Computed values

Calculations on hafnium titanium nitride (Hf3Ti4N7) (R3m, rhombohedral) with MACE-MPA-0 (machine-learned potential) yield an elastic modulus C44 of 162.5 GPa and a ν (Hill average) of 0.264.
With r²SCAN, we obtain for Zn2HgSSe2 (Imm2, orthorhombic) a harmonic average of the effective mass of holes over crystal directions of 0.223 m₀.
With r²SCAN, we obtain for the (10-10) surface plane of yttrium aluminum telluride (Y6AlTe2) (P-62m, hexagonal) (14.2 Å film) a mean nearest-neighbor separation of 3.086 Å, a vertical distance between the film's topmost and bottommost nuclei of 12.28 Å and a shortest interatomic distance of 2.950 Å.
Calculations on a sheet of VMoS3Se with LDA+SOC (remark: doubtful) yield an E_vac − EF of 6.15 eV.
With r²SCAN, we obtain for Zr4GeC2As(11-20) (P-6m2, hexagonal) (6.7 Å film) a mean nearest-neighbor separation of 2.292 Å, a vertical distance between the film's topmost and bottommost nuclei of 5.783 Å and a shortest interatomic distance of 2.149 Å.
With r²SCAN, we obtain for strontium nickel fluoride (SrNi2F6) (P-31m, trigonal) a lattice parameter a of 5.233 Å and a lattice parameter c of 5.244 Å.
With optB88-vdW, we obtain for the (110) surface of Zr5TiZn4 (P4/mmm) (9.2 Å film) an E_vac − EF of 4.12 eV.
Calculations on intermetallic NbPt6Sn (P4/mmm, tetragonal) with r²SCAN yield a lattice parameter a of 3.992 Å and a lattice parameter c of 8.053 Å.
With PET-OMat-S (machine-learned potential), we obtain for a neutral Cu-on-Ni antisite defect in intermetallic PdNiCu (I4mm, tetragonal) (27-atom cell, from the pure elements) a ΔEf of -0.27 eV.
With LDA, we obtain for the (110) surface plane of hafnium iron silicide (Hf4FeSi) (P4/mcc, tetragonal) (9.0 Å film) a density of states N(E) averaged over approximately EF ± 0.2 eV of 0.985 states/eV per atom.
With HSE, we obtain for a neutral W vacancy defect (next to 8 W) in intermetallic TiW7 (Im-3m, cubic) (32-atom cell) a density of states N(E) averaged over approximately EF ± 0.4 eV of 0.459 states/eV per atom.
Calculations on intermetallic AgGa2Al3(010) (C2/m, monoclinic) (4.3 Å film) with GGA-PBEsol yield an E_vac − EF of 4.46 eV.
With SCAN+rVV10, we obtain for Rh substituting for Si in Mn3Si (Fm-3m) (25% Rh) (remark: doubtful: the cells may be in different spin or electronic states, so their differences needn't come from the stated change) a density of states N(E) averaged over approximately EF ± 0.4 eV of 0.552 states/eV per atom, a spin polarisation of the electronic states near the Fermi level of -24.57 %, a M_tot per cell of 37.82 μ_B and a maximum local spin moment of 3.507 μ_B.
With r²SCAN, we obtain for palladium platinum fluoride (PdPtF8) (Imm2, orthorhombic) (remark: doubtful: the cell and its end members may not have kept one structure) a mixing enthalpy with respect to I41md PdF4 and I41md PtF4 of -7.290 meV/atom.
With r²SCAN, we obtain for As substituting for Sb (site 1 of 2) in Ca8Sb5Te (I-4) (1 in 10) a substitution energy of -0.24 eV.
Calculations on Sc6Sn2S (P-3m1) with SOGGA yield a volume per atom of 21.1 Å^3/atom.